Simulation summary

At the r2SCAN level, CaZnO2 (P3_121, No. 152) shows a conduction-band effective mass of 0.41 m_0.
At the r2SCAN level, Rb2Pt(IO3)6 (R-3, No. 148) shows a conduction-band effective mass of 17.00 m_0.